First-principles data

Calculations on Ga₃PAs₂ in P3m1 (+1% [0001] uniaxial strain) with MS2 yield an energy relative to the unstrained cell of 1.020 meV/atom and a uniaxial stress, positive in tension of 1.442 GPa.
Calculations on Na2Li2CaP2 in R-3m (-2.4% uniaxial strain along [1-100]) with PET-OMAD-S+D3(BJ) (machine-learned potential) yield an energy relative to the unstrained cell of 3.077 meV/atom and a uniaxial stress, positive in tension of -2.324 GPa.
Calculations on Al₆GaBN₈ in P4̄m2 ((001) plane strained biaxially by -1%) with DFT-PBEsol yield an energy relative to the unstrained cell of 2.021 meV/atom and a mean in-plane stress, positive in tension of -3.194 GPa.
Calculations on ZnBaO₂ in P3₁21 (-3% [11̄00] uniaxial strain, lateral dimensions fixed) with PET-MAD-S 1.6 (machine-learned potential) yield an energy relative to the unstrained cell of 6.648 meV/atom and a uniaxial stress, positive in tension of -4.330 GPa.
Calculations on Zn₃Hg₂Cd₃S₈ in P3m1 ((0001) plane strained biaxially by -1%) with DFT-PBEsol yield an energy relative to the unstrained cell of 1.463 meV/atom and a mean in-plane stress, positive in tension of -1.039 GPa.
With SevenNet-0 (machine-learned potential), we obtain for rutile IrO₂ (+2% [100] uniaxial strain) an energy relative to the unstrained cell of 1.111 meV/atom and a uniaxial stress, positive in tension of 1.638 GPa.
Calculations on RbLi2SbBr6 in R-3 (-0.8% biaxial strain in the (0001) plane) with vdW-DF-cx yield an energy relative to the unstrained cell of 0.499 meV/atom and a mean in-plane stress, positive in tension of -0.317 GPa.
With DFT-PBEsol, we obtain for Sc₂SrO₄ in Ama2 (+1% biaxial strain parallel to (010), zero out-of-plane strain) an energy relative to the unstrained cell of 1.283 meV/atom and a mean in-plane stress, positive in tension of 1.206 GPa.
With PET-OMat-S (machine-learned potential), we obtain for NiMn₂Cr in P4/mmm (+1.5% [100] uniaxial strain, lateral dimensions fixed) an energy relative to the unstrained cell of 1.004 meV/atom and a uniaxial stress, positive in tension of 1.855 GPa.
With PET-OMat-S+D3(BJ) (machine-learned potential), we obtain for ScI₃ in R3̄ ((0001) plane strained biaxially by +3%) an energy relative to the unstrained cell of 8.310 meV/atom and a mean in-plane stress, positive in tension of 1.093 GPa.
With MACE-MPA-0 (machine-learned potential), we obtain for Si2CN4 in Aea2 (+0.75% shear strain between [001] and [100]) an energy relative to the unstrained cell of 0.179 meV/atom and a shear stress of 0.556 GPa.
With DFT-r2SCAN, we obtain for Sc2GaAlN4 in I-4 (+1.6% biaxial strain in the (001) plane) an energy relative to the unstrained cell of 2.315 meV/atom and a mean in-plane stress, positive in tension of 1.806 GPa.
Calculations on PbAt2 in P63mc (+1.2% uniaxial strain along [11-20]) with DFT (LDA) yield an energy relative to the unstrained cell of 0.410 meV/atom and a uniaxial stress, positive in tension of 0.263 GPa.
With DFT-r2SCAN, we obtain for AlGaInN₃ in P3m1 ((112̄0) plane strained biaxially by -3%) an energy relative to the unstrained cell of 27.01 meV/atom and a mean in-plane stress, positive in tension of -11.50 GPa.
With DFT-r2SCAN, we obtain for Mg2Si in Fm-3m (-2% biaxial strain in the (111) plane) an energy relative to the unstrained cell of 7.893 meV/atom and a mean in-plane stress, positive in tension of -3.105 GPa.
With DFT-PBEsol, we obtain for Al4PAsSb2 in R3m (+1.2% shear strain between [1-100] and [11-20]) an energy relative to the unstrained cell of 0.420 meV/atom and a shear stress of 0.445 GPa.
With PET-OMat-S+D3(BJ) (machine-learned potential), we obtain for S in P3₂21 (+1.5% [0001] uniaxial strain, lateral dimensions fixed) (remark: doubtful: it relaxed to a cell whose proportions differ from the given one's by over 8%) an energy relative to the unstrained cell of 2.081 meV/atom and a uniaxial stress, positive in tension of 1.872 GPa.
Calculations on Ba2ReH7 in Cm (+0.8% biaxial strain in the (001) plane) with DFT-r2SCAN yield an energy relative to the unstrained cell of 0.443 meV/atom and a mean in-plane stress, positive in tension of 0.616 GPa.
Calculations on KLiPdCl6 in P312 (-2.4% biaxial strain in the (11-20) plane, other dimensions held) with DFT-r2SCAN yield an energy relative to the unstrained cell of 3.781 meV/atom and a mean in-plane stress, positive in tension of -1.009 GPa.
With DFT-PBEsol, we obtain for W₃TaHf₄Si₄ in I4̄2m ((001) plane strained biaxially by -1.5%) an energy relative to the unstrained cell of 10.04 meV/atom and a mean in-plane stress, positive in tension of -6.745 GPa.
With PET-OMat-S (machine-learned potential), we obtain for L12 NbRu3 in Pm-3m (-2.4% biaxial strain in the (111) plane) an energy relative to the unstrained cell of 30.13 meV/atom and a mean in-plane stress, positive in tension of -14.47 GPa.
Calculations on In₅P₄Sb in Cm (+1% [100] uniaxial strain) with PET-OMAD-S+D3(BJ) (machine-learned potential) yield an energy relative to the unstrained cell of 0.675 meV/atom and a uniaxial stress, positive in tension of 0.853 GPa.
Calculations on CdMg₃TeS₃ in R3m (+0.5% [112̄0] uniaxial strain) with SCAN+rVV10 yield an energy relative to the unstrained cell of 0.693 meV/atom and a uniaxial stress, positive in tension of 0.116 GPa.
Calculations on MoPt2-type Ni₂V ((001) plane strained biaxially by -2.4%) with MEAM (force field) (remark: doubtful: it relaxed to a cell whose proportions differ from the given one's by over 8%) yield an energy relative to the unstrained cell of 16.15 meV/atom and a mean in-plane stress, positive in tension of -8.825 GPa.
Calculations on zinc-blende ZnSe in F-43m (+1.5% uniaxial strain along [110]) with PET-OMat-S+D3(BJ) (machine-learned potential) yield an energy relative to the unstrained cell of 1.160 meV/atom and a uniaxial stress, positive in tension of 1.097 GPa.
With DFT-PBEsol, we obtain for Zn₃CdS₄ in Amm2 (+1.6% biaxial strain parallel to (001), zero out-of-plane strain) an energy relative to the unstrained cell of 4.966 meV/atom and a mean in-plane stress, positive in tension of 2.344 GPa.
With DFT-PBEsol, we obtain for cristobalite-type BAsO₄ in I4̄ ((110) plane strained biaxially by -2.4%) an energy relative to the unstrained cell of 5.729 meV/atom and a mean in-plane stress, positive in tension of -2.976 GPa.
With DFT-PBEsol, we obtain for antifluorite SnCa₂ (+1% [001] uniaxial strain) an energy relative to the unstrained cell of 0.614 meV/atom and a uniaxial stress, positive in tension of 0.602 GPa.
Calculations on SiGe in Imm2 ((001) plane strained biaxially by -0.8%) with Tersoff (force field) yield an energy relative to the unstrained cell of 1.598 meV/atom and a mean in-plane stress, positive in tension of -1.422 GPa.
Calculations on Zn₂STe in R3m (+3% biaxial strain parallel to (101̄0), zero out-of-plane strain) with DFT-r2SCAN yield an energy relative to the unstrained cell of 17.82 meV/atom and a mean in-plane stress, positive in tension of 3.817 GPa.
Calculations on Mg₄SSe₃ in Pm3̄m (-0.8% [110] uniaxial strain) with optPBE-vdW yield an energy relative to the unstrained cell of 0.466 meV/atom and a uniaxial stress, positive in tension of -0.906 GPa.
Calculations on AlAgTe₂ in Pmn2₁ ((100) plane strained biaxially by +1.6%) with DFT-r2SCAN yield an energy relative to the unstrained cell of 3.424 meV/atom and a mean in-plane stress, positive in tension of 1.103 GPa.